According to DFT-HSE06, a tungsten substitutional on hafnium in ferroelectric orthorhombic hafnium dioxide has a distance from the W atom to its nearest neighbour, O (charge -1) of 2.07 Å, a displacement of the W atom from the lattice site (charge -1) of 0.31 Å, a distance from the W atom to its nearest neighbour, O (charge -3) of 2.03 Å, a displacement of the W atom from the lattice site (charge -3) of 0.71 Å, a distance from the W atom to its nearest neighbour, O (charge -4) of 2.02 Å and a displacement of the W atom from the lattice site (charge -4) of 0.76 Å. According to DFT-r2SCAN, a tungsten substitutional on zirconium in hafnium zirconate (HfZrO4) [P21] (an ordered alloy) has a distance from the W atom to its nearest neighbour, O (charge -4) of 2.05 Å and a displacement of the W atom from the lattice site (charge -4) of 0.83 Å. At the DD-RSH-CAM level, a tungsten substitutional on aluminum in yttrium aluminum garnet (Y3Al5O12) (on the 16a site with 6 O neighbours at a mean 1.92 Å) shows a distance from the W atom to its nearest neighbour, O (charge -3) of 2.09 Å and a displacement of the W atom from the lattice site (charge -3) of 0.32 Å.